DFT results

crystal; case; method; remark; result
gas-phase electron–CoF(CO)2 collision process yielding the Co(CO)2⁺ fragment ion, a neutral F atom and 2 free electrons; -; CCSD(T)//ωB97X-D3(BJ); not checked against measurements; 0 K thermochemical limit for the reaction 11.64 eV
fluorite-type AuIn2; structure optimized with r2SCAN; r2SCAN+SOC + Boltzmann transport with a constant mean free path; not checked against measurements; "Δρ⊥/ρ0 (orbital, averaged over three axes, Bλ = 100 T·nm) 0.98 %; Δρ⊥/ρ0 (orbital, averaged over three axes, Bλ = 1000 T·nm) 30 %; orbital contribution to the longitudinal magnetoresistance at Bλ = 100 T nm, averaged over x, y and z 0.57 %; orbital contribution to the longitudinal magnetoresistance at Bλ = 1000 T nm, averaged over x, y and z 17 %"
InGaZnO4 in the amorphous phase; "O atom (bonded to 1 In, 1 Ga and 1 Zn; 2.52 Å from the defect) at interstitial H (charge +1; as a hydroxyl; nearest metals Zn at 2.3 Å, Zn at 2.3 Å, Zn at 2.5 Å, In at 2.6 Å and Ga at 2.9 Å)"; r²SCAN; "such values missed their lab check; a learned potential made the glass"; "C_Q (e²qQ/h) of ¹⁷O 5.44 MHz; quadrupole asymmetry parameter η 0.63"
gas-phase reaction TiBr4 + HCl → TiBr3Cl + HBr; -; PW6B95-D3(BJ)//ωB97X-D3(BJ); the same calculation in ωB97M-V missed its lab check on transition metals' reaction enthalpies; reaction enthalpy ΔHr (298 K) 1.7 kJ/mol
the fourth intermediate in the aqueous cleavage of the Si-N bond of Si(NH2)3-NH2 (a cluster model of silicon nitride) by H3PO4; "3 further explicit waters, etchant at 1 mol/L, associative path; at this point: adduct"; ωB97M-V/SMD//B3LYP-D4; -; "Si-N Wiberg bond order (bond to the leaving group) 0.47; IAO partial charge of the central Si 1.72 e; IAO partial charge of the leaving nitrogen atom -0.76 e"
supported Mo_5 cluster on a single layer of WSe2; lowest-energy 3D or upright configuration; r2SCAN+rVV10; -; "shortest Mo-Mo distance in the cluster 2.28 Å; shortest distance to a surface Se atom 2.50 Å; net atomic charge summed over the cluster, Bader method 1.01 e; Hirshfeld net spin population N↑ − N↓ of the cluster 1.7 μB; cluster adhesion energy referenced to the unrelaxed gas-phase cluster in its supported shape (positive means bound) 3.83 eV"
clean monoclinic ZrO2(-111) surface; reaction Zr(HCOO)4* + 4 H* (on O) → Zr vacancy holding 4 H + Zr(HCOO)4(g) at a top Zr atom (originally bonded to 6 O), simulation cell with a 1.33 nm² cross-section parallel to the surface; RPBE//r2SCAN+rVV10; "not checked against measurements; a state may be metastable"; etch product desorption energy 1.81 eV
bare RuAl(110); "C atom (in CH3AlCl; bonded to 3 H and Al) of reacted AlMeCl2 (split into CH3AlCl (on Ru) and Cl (on Al and Ru)), coverage 1.00 per nm²"; r2SCAN+rVV10; other products may be lower; "d_C-H 1.09 Å; d_C-Al 1.95 Å; z coordinate relative to the highest non-hydrogen atom of the slab without adsorbate 3.8 Å"
α-N4Si3; point defect Gd_Si, at the 6c position, 4 × N at ⟨d⟩ = 1.74 Å, Δμ = 0 for every species exchanged, relative to its elemental phase; r2SCAN with HSE06 band edges; "not converged with the cell's size; the guest's 4f shell is frozen; not checked against measurements"; "E_form (EF at midgap) 2.04 eV; most stable charge state with the Fermi level at midgap -1 e"
bare GaN(10-10); etch step CF4(g) → CF3 (on 1 Ga and 1 N) + F (on 1 Ga) (CF4 breaking its C-F bond), 0.99 nm² cell; HSE06-D3(BJ)//r2SCAN+rVV10; -; "calculated pre-reaction bandgap of the thin slab with surface states 2.82 eV; vacuum-aligned HOMO level of the starting slab -6.30 eV; lowest unoccupied level of the slab relative to the vacuum level before reaction -3.49 eV; calculated band gap of the thin slab at the transition state, including surface states 2.22 eV; calculated Eg of the thin slab with adsorbed products, surface states included 2.85 eV"
H_i in a-Ga2O3; sample #7, 180 atoms; HISS + transition-state theory with r2SCAN prefactors; "a learned potential made the glass; the activation energy is too high, to judge by measurements"; "log10 of the defect diffusivity in cm²/s, charge +1, 100 °C -20.2; log10 of the defect diffusivity in cm²/s, charge +1, 200 °C -16.2; log10 of the defect diffusivity in cm²/s, charge +1, 300 °C -13.6; log10 of the defect diffusivity in cm²/s, charge +1, 400 °C -11.8"
(010) surface of NiSi (indexed in Pnma with b as the shortest axis), initially clean, following adsorption of 7.1 fluorine atoms per nm²; removal of one surface atom as NiF2(g), simulation cell with a 1.13 nm² cross-section parallel to the surface; rev-vdW-DF2//r2SCAN+rVV10; "not checked against measurements; a rebuilt layer, which a real surface needn't reach; an upper bound; the starting surface has a lower form"; removal energy of the most easily removed site found, with surface species providing any ligands 6.33 eV
reaction Rh(acac)3* → Rh(CH3C(O)CHC(CH2)O)(acac)2* + H* on Rh(111) precovered with 23.5 B per nm²; 1.57 nm² cell, acac: acetylacetonate; r2SCAN+rVV10//rev-vdW-DF2; "the same calculation in rev-vdW-DF2 missed its lab check on clean surfaces' barriers; the surface itself rearranges; the layer has a lower arrangement that the search missed; the search may have missed a lower arrangement of the layer; the slab's lower magnetic state isn't used"; reaction barrier measured from the adsorbed reactant 0.99 eV
H-transfer step from adsorbed CH3CH2CH2 to the Ru(0001) surface, CH3CH2CH2* → CH3CH2CH* + H*; -; optB88-vdW//rev-vdW-DF2; the same calculation in rev-vdW-DF2 missed its lab check; reaction barrier measured from the adsorbed reactant 0.25 eV
SiMe2(NMe2)2 adsorbed on Si0.5Ge0.5(100)-(2×1), with one H on each dimer atom; undissociated, 0.82 molecules/nm²; r2SCAN+rVV10; "not checked against measurements; one random arrangement of the alloy"; adsorption energy, negative when adsorption is favourable -0.54 eV
F interstitial in amorphous In-Ga-O (In:Ga = 1:2); fluorine incorporated as fluoride, bridging gallium (1.92 Å) and indium (2.14 Å), defect charge -1; r²SCAN; a learned potential made the glass; "highest harmonic vibrational frequency of the defect atoms (host fixed) 448 cm⁻¹; net Bader charge of that fluorine atom -0.79 e"